Within DFT-r2SCAN, tetragonal ordered In0.2Ga0.8N in #82 is found to have a theoretical largest Eg near the Fermi energy of 1.528 eV and a theoretical HOMO-LUMO gap of 1.528 eV. When In0.2Ga0.8N (alloy, P63mc) is measured, the band gap is 2.4 eV (film, 298 K, n-type, corrected for Fermi energy using interpolated electron mass, resonant Raman scattering).